Simulation summary

Cu on Sc sites at the coincidence-matched interface of N-terminated wurtzite AlN(000-1) with Al3Sc(111), 1 solute per 1.16 nm², 4:13 surface unit cell match, twist angle 13.9°, AlN strain 3.2% and 3.2% by DFT (r2SCAN) (remark: this method missed its lab check; an idealized interface, with no sites tried inside the AlN; the conductor would break within itself first; the fracture surfaces are metastable; includes a transfer of charge that parted faces wouldn't have) => Rice-Wang change in the work of separation per solute atom (negative if embrittling) (solute on the AlN fracture surface) 0.39 eV, change in the work of separation per area (solute on the AlN fracture surface) 0.05 J/m²
Ru replacing Ni at the Σ5 (210) symmetric tilt boundary about [001] in fluorite-structured NiSi2, A = 1.30 nm² per solute by DFT (r2SCAN) (remark: not checked against measurements; the cut leaves faces that lie above the crystal's plain ones) => Rice-Wang change in the work of separation per solute atom (negative if embrittling) (solute at its most stable site on either fracture surface) 0.76 eV, change in the work of separation per area (solute at its most stable site on either fracture surface) 0.09 J/m², free-surface segregation energy from a substitutional site in bulk NiSi2 (negative if bound) (solute at its most stable site on either fracture surface) 0.43 eV
bcc Mo Σ13 (510)[001] symmetric tilt grain boundary containing Mn, A = 0.76 nm² per solute by DFT (PBEsol) (remark: only its sign in r2SCAN was checked against measurements) => Rice-Wang change in the work of separation per solute atom (negative if embrittling) (solute left where the cleavage finds it) -0.03 eV
Ru at the Ir Σ3 (112)[1-10] symmetric tilt GB (fcc), A = 0.72 nm² per solute by DFT (r2SCAN) (remark: only its sign was checked against measurements) => Rice-Wang change in the work of separation per solute atom (negative if embrittling) (solute at its most stable site on either fracture surface) -0.07 eV, change in the work of separation per area (solute at its most stable site on either fracture surface) -0.02 J/m²
Mg at the coincidence interface of Mo(110) with N-terminated TiN(111), one solute atom per 0.98 nm², matched at 14:13 surface cells, rotated by 0.8°, TiN strained by 0.2% and -2.7% by RPBE (remark: the same calculation in r2SCAN missed its lab check; an idealized interface, with no sites tried inside the TiN; the fracture surfaces are metastable) => Rice-Wang change in the work of separation per solute atom (negative if embrittling) (solute on the TiN fracture surface) -2.26 eV
In at the symmetric [1-100] tilt grain boundary with (11-24) boundary plane in hcp Ru, A = 0.65 nm² per solute by DFT (PBEsol) (remark: only its sign in r2SCAN was checked against measurements) => Rice-Wang change in the work of separation per solute atom (negative if embrittling) (solute at its most stable site on either fracture surface) -1.92 eV
solute In at the Σ9 (111)/(-1-15) asymmetric grain boundary ([1-10] tilt axis) in fcc copper, A = 1.00 nm² per solute by DFT (PBEsol) (remark: only its sign in r2SCAN was checked against measurements) => Rice-Wang change in the work of separation per solute atom (negative if embrittling) (solute left where the cleavage finds it) -0.54 eV
titanium on Al sites in the RuAl(110) / Ta-terminated WC-type TaN(0001) coincidence interface, 1 solute per 1.51 nm², 6:10 surface unit cell match, twist angle 24.7°, TaN strain 1.6% and -0.5% by DFT (PBEsol) (remark: the same calculation in r2SCAN missed its lab check; an idealized interface, with no sites tried inside the TaN; the conductor would break within itself first) => Rice-Wang change in the work of separation per solute atom (negative if embrittling) (solute on the RuAl fracture surface) -0.07 eV
substitutional Si on Al sites at the (112)[1-10] symmetric tilt grain boundary of θ-phase CuAl2, A = 0.83 nm² per solute by DFT (r2SCAN) (remark: not checked against measurements; the fracture surfaces are metastable) => Rice-Wang change in the work of separation per solute atom (negative if embrittling) (solute left where the cleavage finds it) -0.32 eV, change in the work of separation per area (solute left where the cleavage finds it) -0.06 J/m², free-surface segregation energy from a substitutional site in bulk CuAl2 (negative if bound) (solute left where the cleavage finds it) -0.40 eV
Mo segregant at the N-terminated Rh(111)/TiN(111) coincidence interface, 1 solute per 1.00 nm², 16:13 surface unit cell match, twist angle 13.9°, TiN strain -0.4% and -0.4% by DFT (r2SCAN) (remark: this method missed its lab check; an idealized interface, with no sites tried inside the TiN; the host has moments that may be an artifact) => Rice-Wang change in the work of separation per solute atom (negative if embrittling) (solute on the TiN fracture surface) 0.84 eV, change in the work of separation per area (solute on the TiN fracture surface) 0.13 J/m²
niobium segregated at the Ru(0001)∥Ta-terminated WC-type TaN(0001) coincidence interface, 1 solute per 1.01 nm², 16:13 surface unit cell match, twist angle 13.9°, TaN strain 2.2% and 2.2% by DFT (PBEsol) (remark: the same calculation in r2SCAN missed its lab check; an idealized interface, with no sites tried inside the TaN; the conductor would break within itself first) => Rice-Wang change in the work of separation per solute atom (negative if embrittling) (solute on the Ru fracture surface) -0.40 eV
Si substituting for Ti at the Σ5 (310)[001] symmetric tilt grain boundary in rock-salt TiN, one solute atom per 0.57 nm² by DFT (PBEsol) (remark: not checked against measurements) => Rice-Wang change in the work of separation per solute atom (negative if embrittling) (solute at its most stable site on either fracture surface) -0.63 eV